Simulation summary

## ordered Hg0.5Zn0.5S [Pmn21, No. 31], S_{Zn}
r2SCAN with HSE06 band edges results
unpaired-spin count for q = +2: 0.00
unpaired-spin count for q = +1: 1
unpaired-spin count for q = 0: 0.00
unpaired-spin count for q = -2: 0.00

## BaSi4O9 [P-6c2], C on O's site, site 6k at 0.4 0.26 0.25
r2SCAN with HSE06 band edges results
remark: further charges may be stable
unpaired-spin count for q = +4: 0.00
unpaired-spin count for q = +3: 1
unpaired-spin count for q = +2: 0.00
unpaired-spin count for q = 0: 2
unpaired-spin count for q = -1: 1
unpaired-spin count for q = -2: 0.00

## SrAlF5 [P21/c, No. 14], V_{F}, 4e site (0.22, 0.61, 0.85)
r2SCAN with HSE06 band edges results
unpaired-spin count for q = +1: 0.00
unpaired-spin count for q = 0: 1
unpaired-spin count for q = -1: 0.00

## BiCuOSe [P4/nmm, No. 129], Cu_{Bi}
r2SCAN with HSE06 band edges results
remark: further charges may be stable
unpaired-spin count for q = -1: 1
unpaired-spin count for q = -2: 0.00

## Sr3GeO5 [P4/ncc], La on Sr's site, site 4c at 0.25 0.25 -0.01
r2SCAN with HSE06 band edges results
unpaired-spin count for q = +1: 0.00
unpaired-spin count for q = 0: 1
unpaired-spin count for q = -1: 0.00

## ordered ZnGe0.5Si0.5N2 [P21, No. 4], Co_{Zn}, at (0.08, 0, 0.37), Wyckoff 2a
r2SCAN with HSE06 band edges results
unpaired-spin count for q = +1: 4
unpaired-spin count for q = 0: 3
unpaired-spin count for q = -1: 2

## MgInAlTe4 [I-4, No. 82], V_{Mg}
r2SCAN+rVV10 with HSE06 band edges results
remark: further charges may be stable
unpaired-spin count for q = +1: 1
unpaired-spin count for q = 0: 0.00
unpaired-spin count for q = -1: 1
unpaired-spin count for q = -2: 0.00

## ZnTe [F-43m], O on Te's site
r2SCAN+rVV10 with HSE06 band edges results
unpaired-spin count for q = 0: 0.00
unpaired-spin count for q = -1: 1
unpaired-spin count for q = -2: 0.00

## valentinite (Sb2O3), N_{O}, 8e site (0.15, 0.06, 0.86)
r2SCAN with HSE06 band edges results
unpaired-spin count for q = +1: 0.00
unpaired-spin count for q = 0: 1
unpaired-spin count for q = -1: 0.00

## LaAs2 [P21/c], Te on As's site, site 4e at 0.46 0.15 0.67
r2SCAN+rVV10 with HSE06 band edges results
unpaired-spin count for q = +1: 0.00
unpaired-spin count for q = 0: 1
unpaired-spin count for q = -1: 0.00

## dolomite-type BaTi(BO3)2 [R-3, No. 148], V_{B}
r2SCAN with HSE06 band edges results
remark: The perfect crystal gains by a distortion that a defect or a carrier set off in another calculation, so it is probably unstable at 0 K, and these numbers are for the undistorted form
unpaired-spin count for q = +2: 1
unpaired-spin count for q = +1: 0.00
unpaired-spin count for q = 0: 1
unpaired-spin count for q = -1: 0.00
unpaired-spin count for q = -3: 0.00

## Ba3ZnON2 [P4/mmm], C on O's site
r2SCAN with HSE06 band edges results
remark: further charges may be stable
unpaired-spin count for q = 0: 2
unpaired-spin count for q = -1: 1